First-principles data

CuTbSb2 [No. 129], (101) surface plane, 7.8 Å thick by PBEsol -> magnetic moment 1.46 μB/atom
Ta2FeS6 [No. 12], two-dimensional (2D) nanosheet, 2-layer stack by HISS -> magnetic moment 0.22 μB/atom
Pd4NiCo5Fe2 [No. 8] by PBEsol -> magnetic moment 1.36 μB/atom
Ni5Cr [No. 123] by r²SCAN-L (remark: doubtful) -> magnetic moment 0.41 μB/atom
NiVLaP2 [No. 119] by HSE06 -> magnetic moment 0.40 μB/atom
InBi2SbTe6, slab cut parallel to the (010) plane, approximately 10 Å thick, indexed in the ordered unit cell, with V on the outermost Sb sites by MGGAC -> magnetic moment 0.21 μB/atom
Ga4Cu2EuBa [No. 38] by PBEsol+U+SOC -> magnetic moment 0.89 μB/atom
Cm3CdO4 [No. 221] by HSEsol (remark: not the ground state) -> magnetic moment 2.71 μB/atom
MnCsBr3 [No. 194], (10-10) surface plane, 13.1 Å thick by r²SCAN (remark: not the ground state) -> magnetic moment 1.00 μB/atom
RhRu5Ta6, slab cut parallel to the (100) plane, ~12 Å thick ({110} of the parent tetragonal lattice), outermost Ru replaced by Mn by HSE03 -> magnetic moment 0.49 μB/atom
MnKRbF6 [No. 216], (110) surface plane, 11.8 Å thick by vdW-DF-C09 -> magnetic moment 0.33 μB/atom
PbCo2Ir2GeO12 [No. 157] by r²SCAN (remark: doubtful) -> magnetic moment 0.21 μB/atom
AlMn3V2 [No. 123] by WC (remark: doubtful) -> magnetic moment 0.45 μB/atom
Pt3Mn [No. 194], (0001) surface plane, 4.5 Å thick by r²SCAN -> magnetic moment 1.30 μB/atom
UPdSn [P63/mmc] by r²SCAN -> magnetic moment 1.01 μB/atom
CrMn2GeN [No. 140], (100) surface plane, 10.3 Å thick by HSE06 -> magnetic moment 1.46 μB/atom
NiRh [No. 141], (100) surface plane, 5.4 Å thick by mBEEF (remark: doubtful) -> magnetic moment 0.83 μB/atom
CuAgCo2 [No. 160], (11-20) surface plane, 5.2 Å thick by PBEsol -> magnetic moment 0.87 μB/atom
LaCrS3 [Pnma], (001) surface, 19.4 Å film by r²SCAN -> magnetic moment 0.60 μB/atom
NiSc5Mg4 [No. 123] by r²SCAN -> magnetic moment 0.00 μB/atom
PdCo4Hf5 [No. 123], (110) surface plane, 8.8 Å thick by r²SCAN+rVV10 -> magnetic moment 0.25 μB/atom
CoBr2 [No. 164] by LDA+U -> magnetic moment 1.00 μB/atom
Bi4Mn4CaBa [No. 6] by PBEsol (remark: not the ground state) -> magnetic moment 1.37 μB/atom
Ta2VO6 [Cm] by PBEsol -> magnetic moment 0.30 μB/atom